Calculated properties

[r2SCAN+rVV10] Ca(IO3)(OH) (P1): volume = 14.0 Å³/atom
[r2SCAN+rVV10] BaRh2P2 (I4/mmm): net moment = 0.00 μB/atom
[r2SCAN+rVV10] CsPSe₃ (C2/c): net moment = 0.00 μB/atom
[DFT (r2SCAN)] ZnBe2N2 (R-3m): net moment = 0.00 μB/atom
[r2SCAN+rVV10] RbBr₅ (P6₃/mmc): net moment = 0.00 μB/atom
[DFT (r2SCAN)] YAu3F6 (P-31m): volume = 17.4 Å³/atom
[r2SCAN+D4] Ge₂SeI₂ (R-3m): volume = 30.0 Å³/atom
[DFT (PBEsol)] CdTh₂Te (Fm-3m), wavelength: 633, thickness: 10: chroma C* = 11, share of sunlight that a flat surface absorbs = 30 %, transmittance of daylight through a film 10 nm thick = 27 %, width of the hyperbolic range of photon energy = 0.00 eV, contrast of the reflectance between polarisations at 633 nm = 0 points
[DFT (r2SCAN)] antiperovskite Ti3InC (Pm-3m): volume = 15.2 Å³/atom
[DFT (r2SCAN)] CoMo₂B₄ (Immm): net moment = 0.00 μB/atom
[r2SCAN+rVV10] AuCs₂Sb (Cmcm): computed Kane energy of the transition across the least direct gap = 0.09 eV, computed height of the onset of absorption above the band gap = 0.27 eV
[DFT (r2SCAN)] ScFeAl5 (P4/mmm): largest atomic moment = 1.61 μB, magnetisation = 0.00 T, size of the spin polarisation at Fermi level = 0.0 %, lead of parallel spins over the best other order = -115 meV per magnetic atom
[r2SCAN+rVV10 fit to orders] Cs3Mn2GeCl9 (Amm2), transition: Néel: mean-field Néel temperature by the fit to orders = 166 K, Curie-Weiss temperature by the fit to orders = -197 K, magnon bandwidth by the fit to orders = 18 meV, magnon speed by the fit to orders = 8.8 km/s
[r2SCAN+rVV10] Ni₂SrSb₂ (I4/mmm): net moment = 0.00 μB/atom
[DFT (r2SCAN)] M'-TaLuO₄, window: 120 400: strongest Raman line between 120 and 400 cm⁻¹ = 281 cm⁻¹, scattering efficiency of the strongest Raman line between 120 and 400 cm⁻¹ = 97.1 10⁻⁹ per cm and steradian, scattering efficiency of all the Raman lines between 120 and 400 cm⁻¹, longitudinal ones aside = 293.4 10⁻⁹ per cm and steradian, share of the strongest Raman line between 120 and 400 cm⁻¹ in the area of all above 50 cm⁻¹, longitudinal ones aside = 12 %, highest vibration at Γ, without the longitudinal shift = 815 cm⁻¹
[DFT (r2SCAN)] Ni₅Pr₂B₄ (C2/m): volume = 12.4 Å³/atom